First-principles data

- α-quartz SiO₂(0001) with 9.7 geminal silanols per nm², band of the Si-O stretch of OH bonded to Si (mixed with the motion of the slab's own bonds; the higher in wavenumber of 2 such; one mode per cell) at the reacting site after the step O-H* + SiMe3(NMe2) → O-SiMe3* + HNMe2, slab model with a cell area of 1.4 nm²: rev-vdW-DF2 (remark: such values missed their lab check in r2SCAN+rVV10; the product may have lower forms) harmonic wavenumber 992 cm-1
- β-Si3N4(0001) with 6.0 NH2 and 6.0 NH per nm², band of the N-H stretch of weakly hydrogen-bonded NH bonded to two Si (one mode per cell) at the reacting site after the step N-HfCl3* + N2H4 → N-HfCl2(NHNH2)* + HCl (earlier: HfCl4 binds at N-H and loses Cl as HCl), 1.5 nm² cell: r2SCAN+rVV10 (remark: such values missed their lab check in r2SCAN+rVV10; the product may have lower forms) harmonic wavenumber 3430 cm-1, harmonic wavenumber with D in place of H 2506 cm-1